Formula & Symmetry & Functional & Remark & Magnetic moment [Bohr magnetons per atom] \\
\hline
Al2VTe4 & P-3m1 & r²SCAN+rVV10 & - & 0.00 \\
apatite calcium fluoride phosphate & - & r²SCAN & - & 0.00 \\
SbO(PO4) & C2/c & r²SCAN+rVV10 & - & 0.00 \\
Sr2Bi2W3SiO16 & P-4 & r²SCAN+rVV10 & - & 0.00 \\
Ba3HgTe3 & P4/nmm & r²SCAN+rVV10 & - & 0.00 \\
YZrWOs3 & P63mc & r²SCAN & - & 0.00 \\
Mg7Hg6ReTe14 & R3 & r²SCAN+rVV10 & - & 0.00 \\
iron aluminate & Pm & r²SCAN+U & - & 0.00 \\
AgS & Cmcm & r²SCAN+rVV10 & - & 0.00 \\
MgMnAuTe6 & Pca2_1 & r²SCAN & - & 0.00 \\
potassium hexafluorogermanate & P-3m1 & r²SCAN & - & 0.00 \\
Li8Ga2As2S3 & P-3m1 & r²SCAN & - & 0.00 \\
Na2CoN & P-3m1 & r²SCAN & - & 0.00 \\
Sc3Al & Pm-3m & r²SCAN & the magnetic order is undecided & 0.44 \\
Cu9Ta8O24 & C2/m & r²SCAN & the magnetic order is undecided & 0.02 \\
PbHf4Zr3O16 & P1 & r²SCAN & - & 0.00 \\
CsCaGaTe3 & Cmcm & HSE06+D3 & - & 0.00 \\
Al4GeO8 & F-43m & r²SCAN & - & 0.00 \\
lead sesquioxide & R3c & r²SCAN+rVV10 & - & 0.00 \\
SrBiO3 & R-3 & r²SCAN & - & 0.00 \\
weberite-type Gd3NbO7 & Cmcm & r²SCAN+rVV10 & the magnetic order is undecided & 0.00 \\
In8W7Se14S8 & R3 & r²SCAN & - & 0.00 \\
Y3O3SeCl & R-3m & vdW-DF-cx & - & 0.00 \\
V2W & Fmmm & r²SCAN & - & 0.00 \\
PdSiSe & P213 & r²SCAN & - & 0.00 \\
LiPbGaF6 & P-31c & r²SCAN & - & 0.00 \\
MgC2 & P42/mnm & r²SCAN & - & 0.00 \\
Bi2Se2S & R-3m & r²SCAN+D4 & - & 0.00 \\
K7Cu6Au22 & C2/m & r²SCAN & - & 0.00 \\
Cs2Se2 & Pbam & r²SCAN+rVV10 & - & 0.00 \\
BaLaY4O8 & Pmn2_1 & GGA-PBEsol & - & 0.00 \\
Mg12As3N5 & Ia-3d & r²SCAN+rVV10 & - & 0.00 \\